When Tl2GaNp3O12 in P-1 is calculated with r2SCAN+U, the field gradient Vzz (Tl) is -7.04 ×10²¹ V/m², the field gradient's asymmetry (Tl) is 0.64, the field gradient Vzz (Ga) is 4.11 ×10²¹ V/m², the field gradient's asymmetry (Ga) is 0.62, the quadrupole coupling size (Ga) is 17.0 MHz and the highest NQR line (Ga) is 9.02 MHz.
We ran DFT-r2SCAN on SrTiO3 in P2_1/m and found that its field gradient Vzz (Sr) is 7.80 ×10²¹ V/m², its field gradient's asymmetry (Sr) is 0.61, its quadrupole coupling size (Sr) is 57.5 MHz, its highest NQR line (Sr) is 9.30 MHz, its field gradient Vzz (Ti) is -4.05 ×10²¹ V/m² and its field gradient's asymmetry (Ti) is 0.78.
When Li2PbCeCl8 in P-1 is calculated with r2SCAN+rVV10, the field gradient Vzz (Li) is 0.086 ×10²¹ V/m², the field gradient's asymmetry (Li) is 0.42, the quadrupole coupling size (Li) is 0.083 MHz, the highest NQR line (Li) is 0.043 MHz, the field gradient Vzz (Pb) is -19.6 ×10²¹ V/m² and the field gradient's asymmetry (Pb) is 0.82.
When Bi3Zn2Ta3O14 in R-3m is calculated with DFT-r2SCAN, the field gradient Vzz (Bi) is 23.9 ×10²¹ V/m², the field gradient's asymmetry (Bi) is 0.28, the quadrupole coupling size (Bi) is 243 MHz, the highest NQR line (Bi) is 40.3 MHz, the field gradient Vzz (Ta) is -16.6 ×10²¹ V/m² and the field gradient's asymmetry (Ta) is 0.76.
We ran r2SCAN+rVV10 on Ba3AsAt2 in C2/m and found that its field gradient Vzz (As) is 1.05 ×10²¹ V/m², its field gradient's asymmetry (As) is 0.10, its quadrupole coupling size (As) is 7.86 MHz and its highest NQR line (As) is 3.94 MHz.
When Ir2PdZn8 in Cmmm is calculated with DFT-r2SCAN, the field gradient Vzz (Pd) is -5.15 ×10²¹ V/m², the field gradient's asymmetry (Pd) is 0.18, the quadrupole coupling size (Pd) is 82.2 MHz and the highest NQR line (Pd) is 24.5 MHz.
When La4PTe3 in Cmmm is calculated with r2SCAN+rVV10, the field gradient Vzz (P) is 0.33 ×10²¹ V/m² and the field gradient's asymmetry (P) is 0.07.
We ran DFT-r2SCAN on TiNi2Pd6 in C2/m and found that its field gradient Vzz (Ti) is -1.43 ×10²¹ V/m², its field gradient's asymmetry (Ti) is 0.28, its quadrupole coupling size (Ti) is 8.54 MHz, its highest NQR line (Ti) is 1.82 MHz, its field gradient Vzz (Ni) is -1.83 ×10²¹ V/m² and its field gradient's asymmetry (Ni) is 0.09.
We ran r2SCAN+rVV10 on K2TlInI4 in P2/m and found that its field gradient Vzz (Tl) is -0.191 ×10²¹ V/m², its field gradient's asymmetry (Tl) is 0.19, its field gradient Vzz (In) is -0.075 ×10²¹ V/m², its field gradient's asymmetry (In) is 0.41, its quadrupole coupling size (In) is 1.41 MHz and its highest NQR line (In) is 0.231 MHz.
We ran r2SCAN+rVV10 on Rb6BaI8 in Fm-3m and found that its field gradient Vzz (Rb) is 0.60 ×10²¹ V/m², its field gradient's asymmetry (Rb) is 0.67, its quadrupole coupling size (Rb) is 1.93 MHz, its highest NQR line (Rb) is 1.03 MHz and its field gradient Vzz (Ba) is 0.00 ×10²¹ V/m².
We ran DFT-r2SCAN on LiBaLuS3 in Cmcm and found that its field gradient Vzz (Li) is -0.036 ×10²¹ V/m², its field gradient's asymmetry (Li) is 0.05, its quadrupole coupling size (Li) is 0.035 MHz, its highest NQR line (Li) is 0.017 MHz, its field gradient Vzz (Ba) is 2.18 ×10²¹ V/m² and its field gradient's asymmetry (Ba) is 0.62.
When Ti2Ni2Zn3 in R-3m is calculated with DFT-r2SCAN, the field gradient Vzz (Ti) is 4.61 ×10²¹ V/m², the field gradient's asymmetry (Ti) is 0.00, the quadrupole coupling size (Ti) is 27.6 MHz, the highest NQR line (Ti) is 5.90 MHz, the field gradient Vzz (Ni) is 0.08 ×10²¹ V/m² and the field gradient's asymmetry (Ni) is 0.00.
We ran DFT-r2SCAN on CsKPdH2 in I4mm and found that its field gradient Vzz (Cs) is 7.58 ×10²¹ V/m², its field gradient's asymmetry (Cs) is 0.00, its quadrupole coupling size (Cs) is 0.629 MHz, its highest NQR line (Cs) is 0.135 MHz, its field gradient Vzz (K) is 3.08 ×10²¹ V/m² and its field gradient's asymmetry (K) is 0.00.
We ran DFT-r2SCAN on Pt2Zn in C2/m and found that its field gradient Vzz (Zn) is 1.56 ×10²¹ V/m², its field gradient's asymmetry (Zn) is 0.77, its quadrupole coupling size (Zn) is 4.61 MHz and its highest NQR line (Zn) is 1.27 MHz.
When Nb6CS2 in P21/c is calculated with DFT-r2SCAN, the field gradient Vzz (C) is 0.64 ×10²¹ V/m², the field gradient's asymmetry (C) is 0.28, the field gradient Vzz (S) is 2.17 ×10²¹ V/m², the field gradient's asymmetry (S) is 0.16, the quadrupole coupling size (S) is 3.65 MHz and the highest NQR line (S) is 1.83 MHz.
We ran DFT-r2SCAN on Sr2MgAg4Ge3 in P-4m2 and found that its field gradient Vzz (Sr) is 2.65 ×10²¹ V/m², its field gradient's asymmetry (Sr) is 0.27, its quadrupole coupling size (Sr) is 19.5 MHz, its highest NQR line (Sr) is 3.24 MHz, its field gradient Vzz (Mg) is 0.59 ×10²¹ V/m² and its field gradient's asymmetry (Mg) is 0.00.